{"compound": "Si-Si bond cleavage in Si(SiH₃)(OH)₂-SiH₃ (a cluster model of silicon) by HF₂⁻ in aqueous solution", "system": "no additional explicit waters, 1 M etchant, associative pathway", "method": "ωB97M-V/SMD//B3LYP-D4", "remark": "this method missed its lab check; the change with temperature is unreliable; with so few waters the barrier may be far off", "ΔG‡ at 80 °C (maximum rise in G from the reactants or any prior minimum) [kJ mol⁻¹]": 35.7, "log10 of the reaction rate per bond in 1/s from the Eyring equation at 80 °C with 1 M etchant": 7.6}
{"compound": "one In atom on free-standing monolayer 1H-MoS2 with two S vacancies, one in each face and as close as they can be, at 4% biaxial tension", "method": "r²SCAN+rVV10", "remark": "this method missed its lab check; the saddle is unconfirmed", "saddle-point energy for permeation relative to the free atom [eV]": -1.26, "transition-state energy for passing through the sheet, relative to bulk In [eV]": 1.38, "energy difference between the penetration transition state and an adatom on the pristine sheet, positive if the transition state is higher [eV]": 0.76}
{"compound": "ZrN", "space_group": "Fm-3m", "system": "in compression along [110], other stresses relaxed", "method": "r²SCAN", "ε_trans (⊥ load, ⊥ [001]) at ε_axial = −12% [%]": 5.9, "ε_trans (⊥ load, ⊥ [001]) at ε_axial = −14% [%]": 7.1, "ε_trans (⊥ load, ⊥ [001]) at ε_axial = −16% [%]": 8.6, "ε_trans (⊥ load, ⊥ [001]) at ε_axial = −18% [%]": 10.5, "ε_trans (⊥ load, ⊥ [001]) at ε_axial = −20% [%]": 12.2}
{"compound": "α-cristobalite SiO₂(101) with a surface NH₂ density of 4.9 nm⁻²", "system": "etch step (*O)3SiF + HF(g) + NH3(g) → (*O)2SiF2 + *OH + NH3(g) (HF breaking the Si-O back bond, with NH3 as the proton's relay), A_cell = 1.63 nm²", "method": "RPBE//r²SCAN+rVV10", "remark": "r2SCAN+rVV10 missed its lab check on barriers; the surface is metastable, as it has a lower form", "E(TS) − E(adsorbed reactants) [eV]": 1.19, "transition-state energy relative to the separated reactants [eV]": 0.62, "reverse activation barrier measured from an intermediate state [eV]": 0.10}
{"compound": "beta-Ga2O3", "space_group": "C2/m", "system": "vacancy on O's site, threefold (two octahedral Ga neighbors) O site, neutral", "method": "PBEsol (partly with r²SCAN force constants) + T-matrix", "remark": "not checked against measurements; a lower structure may have been missed; this charge state may not be the stable one", "lowest resonant phonon-scattering frequency, sharp or broad, from the scattering phase shifts [THz]": 1.4}
{"compound": "reaction N2* → 2 N* on Si-terminated tetragonal WSi2(112) precovered with 14.5 Si per nm²", "system": "slab cell with a surface area of 1.24 nm²", "method": "r²SCAN+rVV10//rev-vdW-DF2", "remark": "the same calculation in rev-vdW-DF2 missed its lab check on clean surfaces' barriers; the barrier may be far too high, as the path may not begin at the reactant's lowest pose; the search may have missed a lower arrangement of the layer", "reverse Ea relative to isolated adsorbed products [eV]": 4.36, "transition-state energy relative to the gas-phase reactant [eV]": 0.45, "transition-state destabilization relative to the clean surface, both energies referenced to the gas (positive = less stable) [eV]": -0.44}
{"compound": "anatase (titanium(IV) oxide)", "system": "substitutional iron on the titanium site (FeTi), spin state with total moment 4 μB for defect charge 0 and 5 μB for defect charge -1", "method": "HISS + one-dimensional multiphonon theory with HSE06 coupling", "remark": "other routes probably dominate; depends on where the coupling is taken; such values missed their lab check badly, and real capture can be far faster", "direct multiphonon electron capture cross-section at 300 K, charge state 0 [cm²]": 1.1e-22}
{"compound": "O vacancy near the interface of amorphous HfO₂ on one-layer WSe₂", "system": "d = 5.2 Å from interface 1 into a-HfO₂, local coordination 4 × Hf", "method": "HSE06+D3(BJ)", "remark": "one site in one model", "M_tot (spin) for charge state 0 [μ_B]": 0.00, "R_min(Hf-Hf) across the vacancy (charge 0) [angstrom]": 3.23}
{"compound": "vapor-phase oxidative addition (OA) step Co(CO)₃ + CH₄ → CoH(CH₃)(CO)₃", "method": "CCSD(T)//ωB97X-D3(BJ)", "remark": "the same calculation in ωB97M-V missed its lab check on transition metals' reaction enthalpies; a large T1 diagnostic; a species has a lower, rearranged form", "H(products) − H(reactants) at 298 K [kJ mol⁻¹]": 44.8}
{"compound": "zinc blende gallium monoarsenide", "system": "beryllium-sulfur pair (BeGa–SAs), lowest-energy structure taken separately for each charge", "method": "HSE06", "defect relaxation volume for q = 0 [Å^3]": -17.0, "slope of the defect formation energy versus biaxial strain in the (001) plane (tensile positive) for charge state 0 [meV/%]": 88, "strain derivative of the defect formation energy under uniaxial tension along [110], charge state 0 [meV/%]": 43}
{"compound": "Si₂H₆* → SiH₃SiH₂* + H* on Cl-precovered, Si-terminated NbSi₂(101̄2) (9.1 Cl/nm²)", "system": "slab cell with a surface area of 1.53 nm²", "method": "optB88-vdW//rev-vdW-DF2", "remark": "the same calculation in rev-vdW-DF2 missed its lab check on clean surfaces' barriers; the surface itself rearranges; the layer rearranges into a lower form than its reference; an adsorbed state may be short-lived; it may split as it lands; the layer has a lower arrangement that the search missed; counts from the reactant's rearranged layer; the top may be too high, as its layer is in a higher form than the reactant's; the search may have missed a lower arrangement of the layer; may include a further rebuilding of the surface; the barrier may be far too high, as the top wasn't joined to the reactant; getting through the layer probably has a higher barrier; no saddle, as the path falls straight to the products", "barrier along the proposed path, relative to the adsorbed reactant [eV]": 1.16}
{"compound": "aqueous cleavage of the Si-O bond of Si-OH at a corner of the cube Si8O12, whose other corners bear H (a cluster model of SiO2) by water", "system": "neat H₂O, associative path, 3 added explicit H₂O", "method": "r²SCAN-D4/SMD//B3LYP-D4", "remark": "this method missed its lab check; in ωB97M-V/SMD it lies below a neighboring minimum, so is no barrier from that side", "free energy of the second transition state (2 hydrogen transfers) with respect to the isolated reactants at 25 °C [kJ mol⁻¹]": 76.0, "ΔG‡ of TS3 (step with 2 H transfers) with respect to the separated reactants at 25 °C [kJ mol⁻¹]": 73.9}
{"compound": "a-InGaZnO (In:Ga:Zn = 3:2:1)", "system": "Ga atom (bonded to 4 O; 3.34 Å from the defect) at interstitial H (charge -1; as H on metal; nearest metals In at 1.8 Å, In at 1.9 Å, In at 2.7 Å, In at 3.0 Å and Zn at 3.2 Å)", "method": "HSE06 on r²SCAN geometries", "remark": "such values missed their lab check; a learned potential made the glass; usually not the lowest form at this charge", "nuclear quadrupole coupling constant C_Q of ⁷¹Ga [MHz]": 19.0}
{"compound": "ordered Hf₀.₅Zr₀.₅O₂", "space_group": "Pc, monoclinic", "system": "substitutional yttrium on the hafnium site (YHf), polar orthorhombic phase, Hf and Zr in alternate (001) planes, charge +1, spin 1, about C1 symmetry, nucleus: O with 2 Hf at 2.14 to 2.20 Å, 1 Zr at 2.32 Å and 1 O at 2.36 Å, with the most spin", "method": "HSE06", "remark": "a lower, rearranged state exists; the defect's images may have set the spin's place", "isotropic hyperfine parameter a for ¹⁷O [MHz]": -27.3, "¹⁷O anisotropic HFCC A_aniso (A∥ = A_iso + 2A_aniso) [MHz]": -49.6, "quadrupolar coupling constant χ of oxygen-17 [MHz]": -10.1, "EFG asymmetry (Vxx − Vyy)/Vzz": 0.03, "spin-up minus spin-down electron count in the atom's Voronoi cell [electrons]": 0.643, "s-projected spin magnetization within the atom's PAW sphere [electrons]": 0.011}
{"compound": "Ho-doped, O-deficient tetragonal ZrO₂ (P42/nmc) with Ho on 18.8% of cation sites and compensating vacancies on 4.69% of O sites", "system": "no applied stress, one SQS realization with cell contents Zr₂₆Ho₆O₆₁", "method": "r²SCAN+rVV10", "remark": "not checked against measurements; nearer to cubic than to tetragonal", "bulk modulus K (VRH) [GPa]": 190, "Hill average of the shear modulus, μH [GPa]": 70}
{"compound": "amorphous In-Zn-O with In:Zn = 2:1", "system": "In atom (bonded to 6 O; 3.73 Å from the defect) at interstitial H (charge -1; as a hydroxyl; nearest metals Zn at 2.4 Å, In at 2.5 Å, Zn at 2.6 Å, In at 2.8 Å and In at 3.1 Å)", "method": "r²SCAN", "remark": "not checked against measurements; a learned potential made the glass; metals trap two of the electrons, and in HSE06 such forms are almost never as stable as charge +1; includes a lasting rearrangement of the glass; without the cell's charged background, about 0.2 eV higher per unit of positive charge; with the core hole its sign may differ", "initial-state In 1s core-level binding energy shift relative to the In average in the defect-free film [eV]": -0.22, "defect-induced initial-state shift in the In 1s binding energy of the same atom [eV]": 0.19}